La3In4Ge (I4/mcm), neutral V_{Ge}, supercell size: 32 atoms, reference: pure elements by PET-OMAD-S (machine-learned potential) => defect formation enthalpy ΔHf 0.51 eV
Y3GeC (Cmcm), neutral Ge-on-C antisite, 30-atom cell, from the pure elements by DFT (r2SCAN) => defect formation enthalpy ΔHf 0.31 eV
RbLiHgF6 (P312), neutral Li_{i}, supercell size: 27 atoms, reference: pure elements by PET-MAD-S 1.6 (machine-learned potential) => defect formation enthalpy ΔHf -6.12 eV
LaTiGe3 (P6_3/mmc), neutral B_{i}, supercell size: 30 atoms, reference: pure elements by mBEEF (remark: doubtful: it includes the strain energy of another functional's geometry) => defect formation enthalpy ΔHf 2.83 eV
Ca4Au5Si3 (Cm), neutral V_{Si} (site 1 of 3), supercell size: 36 atoms, reference: pure elements by PET-OMAD-S (machine-learned potential) => defect formation enthalpy ΔHf 1.52 eV
La5Ru2Sn (Fmmm), neutral Ru_{La} (site 3 of 3), supercell size: 32 atoms, reference: pure elements by DFT (r2SCAN) (remark: doubtful: it includes the strain energy of another functional's geometry) => defect formation enthalpy ΔHf 2.09 eV
MgPbSnS3 (P3m1), neutral V_{Pb}, supercell size: 24 atoms, reference: pure elements by hybrid DFT (HSE06) => defect formation enthalpy ΔHf 0.69 eV
Hf2Nb2TiC5 (R3m), neutral Hf vacancy (site 2 of 2), 40-atom cell, from the pure elements by DFT-PBEsol => defect formation enthalpy ΔHf 7.05 eV
MgB2F8 (C2/m), neutral V_{B}, supercell size: 33 atoms, reference: pure elements by SevenNet-l3i5+D3(BJ) (machine-learned potential) => defect formation enthalpy ΔHf 13.55 eV
TaNb2Si2 (P4/mbm), neutral Nb vacancy, 30-atom cell, from the pure elements by TM (remark: doubtful: it includes the strain energy of another functional's geometry) => defect formation enthalpy ΔHf 3.04 eV
YAu2Al4Si (P4/nmm), neutral Al_{Au} (8-fold site), supercell size: 32 atoms, reference: pure elements by hybrid DFT (HSE06) (remark: doubtful: it includes the strain energy of another functional's geometry) => defect formation enthalpy ΔHf 2.53 eV
Hf3SnSSe7 (P3m1), neutral V_{Se} (site 3 of 7), supercell size: 36 atoms, reference: pure elements by rVV10 => defect formation enthalpy ΔHf 3.32 eV
Sc3In2AlN6 (P2/m), neutral V_{In}, supercell size: 24 atoms, reference: pure elements by hybrid DFT (HSE06) (remark: doubtful: it includes the strain energy of another functional's geometry) => defect formation enthalpy ΔHf 5.28 eV
LaPSe (Pnma), neutral V_{P}, supercell size: 24 atoms, reference: pure elements by r2SCAN+D3(BJ) => defect formation enthalpy ΔHf 1.18 eV
ordered InP0.625As0.375 (P3m1), neutral V_{In} (site 6 of 8), supercell size: 48 atoms, reference: pure elements by DFT-PBEsol (remark: doubtful) => defect formation enthalpy ΔHf 3.80 eV
KMgH9C2O10 (P-1), neutral O interstitial, 46-atom cell, from the pure elements by PBEsol+D3 (remark: doubtful: it includes the strain energy of another functional's geometry) => defect formation enthalpy ΔHf 2.83 eV
Ta3Ru (Fm-3m), neutral V_{Ta} (next to 4 Ru and 4 Ta), Ru-rich limit, 32-atom supercell by PET-OMAD-S (machine-learned potential) => defect formation enthalpy ΔHf 3.49 eV
ordered MgGa1.5Al0.5O4 (C2/m), neutral V_{O} (next to 2 Ga and 2 Mg), supercell size: 28 atoms, reference: pure elements by DFT (r2SCAN) => defect formation enthalpy ΔHf 5.47 eV
SnGe5Si2 (Pm), neutral Si vacancy (site 2 of 2), 32-atom cell, from the pure elements by vdW-DF3-opt2 (remark: doubtful: it includes the strain energy of another functional's geometry) => defect formation enthalpy ΔHf 1.17 eV
CaCu2Sb2O4Se2 (I4/mmm), neutral Se_{i}, supercell size: 44 atoms, reference: pure elements by N12 (remark: doubtful: it includes the strain energy of another functional's geometry) => defect formation enthalpy ΔHf 1.08 eV
CuCrGeS4 (C2/m), neutral Ge_{S} (next to 1 Cr, 1 Cu and 2 Ge), supercell size: 28 atoms, reference: pure elements by DFT (r2SCAN) => defect formation enthalpy ΔHf 2.72 eV
Pb3SnS4 (Pmn2_1), neutral V_{Pb} (site 1 of 2), supercell size: 32 atoms, reference: pure elements by DFT-PBEsol => defect formation enthalpy ΔHf 1.69 eV
Sr2CaAu4Ga3 (P-4m2), neutral Ca_{i}, supercell size: 30 atoms, reference: pure elements by DFT-PBEsol => defect formation enthalpy ΔHf 0.67 eV
K4ThO4 (C2/m), neutral V_{K} (5-fold site), supercell size: 27 atoms, reference: pure elements by BEEF-vdW (remark: doubtful: it includes the strain energy of another functional's geometry) => defect formation enthalpy ΔHf 2.57 eV